Calculated properties

CoRhIrRu$_{2}$ in C2/c was studied in mBEEF (remark: doubtful: it includes the strain energy of another functional's geometry), where its ΔE$_{mix}$ vs. Immm Ru$_{2}$Rh$_{2}$Co and Immm Ru$_{2}$Ir$_{2}$Co equals -5.42 meV atom⁻¹.